- Na₂MnO₂ (C2/c): PBE+U average volume per atom 14.1 Å³ per atom